Calculated properties

Calculations on tin (100) on a calcium stannate (001) substrate with r²SCAN+rVV10 yield a spacing of 2.00 Å.